DFT results

one Pt atom adsorbed on the Cu(100) slab with an applied equibiaxial tensile strain of 1.5%
functional: r²SCAN+rVV10
energy change on exchange with a top-layer atom: -0.542 eV